HSE06 on r²SCAN geometries run on InGaZnO4 (amorphous, quench rate = 270 K/ps), O atom (bonded to 3 In and 1 Zn; 3.53 Å from the defect) at interstitial H (charge -1; as a hydroxyl; nearest metals Zn at 2.5 Å, In at 2.5 Å, In at 2.7 Å, Zn at 2.7 Å and Zn at 2.8 Å) (remark: such values missed their lab check; a learned potential made the glass; the structure isn't a minimum in HSE06; it may ionize in a larger cell; metals trap two of the electrons, and in HSE06 such forms are almost never as stable as charge +1; includes a lasting rearrangement of the glass) finished: electric quadrupole coupling constant C_Q of the O-17 nucleus = 2.62 MHz